DFT results

* (110)-oriented TaNbMoMn surface [P4mm], 8.8-Å-thick slab: r2SCAN+rVV10 (remark: doubtful: the cells may be in different spin or electronic states, so their differences needn't come from the stated change) electronic DOS in a window of about ±0.2 eV centered on the Fermi energy 0.824 states/eV per atom
* (110)-oriented La$_4$Sc surface [I4/mmm], 10.2-Å-thick slab: r2SCAN+SOC E$_{surf}$ 0.81 J/m^2
* (110)-oriented Ti$_4$Co$_5$Ag surface [P4/mmm], 8.4-Å-thick slab: DFT-PBEsol electronic DOS in a window of about ±0.2 eV centered on the Fermi energy 0.723 states/eV per atom
* ordered Ga$_{0.625}$Al$_{0.375}$P$_{0.375}$As$_{0.625}$ [P3m1], neutral aluminum-on-phosphorus antisite defect (Al$_{P}$) (site 2 of 3), supercell of 48 atoms: DFT-r2SCAN (remark: doubtful: the moment doesn't fit the electron count, so bands are partly filled on this k-mesh) total spin magnetic moment of the cell 1.75 Bohr magnetons, largest on-site spin moment 0.255 Bohr magnetons